{"compound": "H₂* → 2H* step on Rh(111) precovered with methylcyclopentadienyl (MeCp) at 2.5 per nm²", "system": "1.57 nm² of surface per periodic cell", "method": "RPBE//rev-vdW-DF2", "remark": "no saddle, as the path falls straight to the products", "energy of the proposed path's top above the separately adsorbed products [eV]": 0.85}
{"compound": "reaction H2O2* → 2 OH* on Mo(110) precovered with 1.7 PhEt per nm²", "system": "1.75 nm² cell, PhEt: ethylbenzene", "method": "r²SCAN+rVV10//rev-vdW-DF2", "remark": "the same calculation in rev-vdW-DF2 missed its lab check on clean surfaces' barriers; the search may have missed a lower arrangement of the layer; no saddle, as the path falls straight to the products; a reactant or product has no intact minimum", "energy of the proposed path's top above the separately adsorbed products [eV]": 5.48, "energy of the proposed path's top relative to the gas-phase reactant [eV]": -0.86}